DFT results

Within transition-state theory on PBEsol, a single W adatom on Al(111) under 1.5% of biaxial compression (remark: not checked against measurements; the adatom is metastable, as it's lower once it enters or rearranges the surface; the prefactor is assumed, and may be tenfold off) is found to have a rate per path of exchange with a surface atom (25 °C) of 53 s⁻¹, a rate per path of exchange with a surface atom (100 °C) of 11000 s⁻¹, a rate per path of exchange with a surface atom (250 °C) of 5.3e+06 s⁻¹ and a rate per path of exchange with a surface atom (400 °C) of 1.8e+08 s⁻¹.

one adsorbed Ge atom on an Mo(211) substrate was studied in transition-state theory on RPBE with r2SCAN+rVV10's prefactor (remark: the same calculation in r2SCAN+rVV10 missed its lab check on barriers; the prefactor is assumed, and may be tenfold off), where its rate per path of exchange with a surface atom (25 °C) equals 4.4e-15 s⁻¹, its rate per path of exchange with a surface atom (100 °C) equals 1.1e-09 s⁻¹, its rate per path of exchange with a surface atom (250 °C) equals 0.0014 s⁻¹ and its rate per path of exchange with a surface atom (400 °C) equals 3.6 s⁻¹.